Simulation summary

formula; space group; case; measured; functional; remark; result
TaVN; P4/nmm; neutral tantalum vacancy, 24-atom cell, from the pure elements; -; SCAN; doubtful: it includes the strain energy of another functional's geometry; E_f 2.88 eV
Ge3SiO8; R-3; Ga substituting for Ge, 1 in 6; -; r2SCAN meta-GGA; -; "total spin moment ms of the cell 1 μ_B; largest single-site spin moment (m_max) 0.088 μ_B"
PdAu; -; (11-20)-oriented slab, about 7 Å thick ({110} on the underlying cubic axes), with Pt for the outermost Pd; -; DFT (PBE); -; WF 5.07 eV
SnSi7C8; R3m; substitutional boron impurity at the carbon site (site 7 of 8), 3.12% B; -; r2SCAN meta-GGA; doubtful; "total spin moment ms of the cell 0.250 μ_B; largest single-site spin moment (m_max) 0.044 μ_B"
AlN; Fm-3m; Sr substituting for Al, 1 in 27; -; SevenNet-l3i5 (machine-learned potential); -; energy of substitution 6.82 eV
ZnSiO3; Imm2; N substituting for O (site 4 of 4), 1 in 18; -; PBE0@PBE; doubtful; calculated largest spacing between adjacent energy levels near the Fermi level 3.184 eV
Mg5ZnO6; P31m; neutral oxygen vacancy (site 2 of 3), 36-atom cell, from the pure elements; -; DFT (PBEsol); -; E_f 6.22 eV
Mo4S4SeTe3; P3m1; substitutional antimony impurity at the tellurium site (site 3 of 3), 1 in 9; -; DFT (PBE); -; calculated E_LUMO − E_HOMO 0.000 eV
Zr2MoRh3; R-3m; Nb substituting for Zr, under -1.5% of biaxial strain in the (0001) plane ({111} on the underlying cubic axes), 1 in 8; -; DFT (PBE); -; DOS within ~0.4 eV of EF 0.917 states/eV per atom
In2GaAl3P6; P31m; -; -; DFT (PBE); -; "empirically estimated Vickers hardness 6.126 GPa; longitudinal wave speed cL in a polycrystal 6.054 km/s; speed of sound (shear waves, polycrystal) 3.417 km/s; Debye temperature from elastic wave velocities 400.6 K"
LiH2OBr; Cmcm; substitutional iodine impurity at the bromine site, 1 in 8; -; DFT (PBEsol); -; energy of substitution 0.66 eV
Ru2NiPt3Al6; Cm; -; -; r2SCAN meta-GGA; -; "DOS within ~0.4 eV of EF 0.342 states/eV per atom; alloy formation enthalpy from the Cmmm parent compounds RuNi2Al3 and RuPt2Al3 4.231 meV atom⁻¹"
VMo2GeSi5; Cm; -; -; DFT (PBEsol); -; volume 13.3 Å³/atom
2H-GaP(11-20) slab; -; 7.8 Å film; GaP (F-43m): ionisation energy 6 eV (approximate); PBEsol+D3(BJ); -; E_vac − E_VBM 5.57 eV
RuZnB4; Pmm2; -; -; DFT (PBE); -; formation energy from the elements 0.19 eV per atom
SiC; P3m1; substitutional phosphorus impurity at the carbon site (site 4 of 5), 1 in 20; -; SevenNet-l3i5 (machine-learned potential); -; energy of substitution 1.52 eV
Ti4CN(100) slab; I-4m2; 8.3 Å film; -; DFT (PBEsol); -; "mean distance to the closest neighbouring atom 2.035 Å; separation of the film's two opposite outermost atomic planes 6.475 Å; shortest nearest-neighbor distance 1.995 Å"
willemite-II Si3N4; I-43d; substitutional carbon impurity at the nitrogen site, 1 in 16; -; DFT (PBEsol); doubtful; total spin moment ms of the cell 1 μ_B
Cs2SnCl6; Fm-3m; (111) surface, 11.5 Å film; -; revPBE; -; E_vac − E_VBM 6.69 eV
Hg5Se2Te3; R3m; -; -; DFT (PBEsol); -; "lattice constant a 4.509 Å; c lattice constant 55.19 Å; calculated density 7.913 g/cm³; mean distance to the closest neighbouring atom 2.723 Å; shortest nearest-neighbor distance 2.648 Å"
CrMnO4; Cmmm; neutral manganese vacancy, 24-atom cell; -; DFT (PBEsol); -; "DOS within ~0.4 eV of EF 0.400 states/eV per atom; spin polarization P close to the Fermi level -30.63 %; total spin moment ms of the cell 4.309 μ_B; largest single-site spin moment (m_max) 2.440 μ_B"
SrCaOsH6; F-43m; -; -; r2SCAN meta-GGA; -; volume 11.4 Å³/atom
TaW2N3; P-6m2; (11-20) surface, 5.8 Å film; -; DFT (PBE); -; DOS within ~0.2 eV of EF 0.484 states/eV per atom
Cs2AgGaF6; Fm-3m; -; -; DFT (PBE); -; "average electronic part of the relative permittivity 2.582; direction-averaged n(0) 1.607; optical anisotropy Δn (ne − no) 0.000"